{"compound": "Cs₄AuCuAs₂", "space_group": "C2/m", "system": "under 6 GPa pressure", "method": "HSE", "theoretical lowest direct band-gap energy E_dir [eV]": 1.453}
{"compound": "ScAl₃N₄", "space_group": "R3m", "system": "(0001) biaxial strain, ε = +1.5%", "method": "HSE", "theoretical lowest direct band-gap energy E_dir [eV]": 4.452}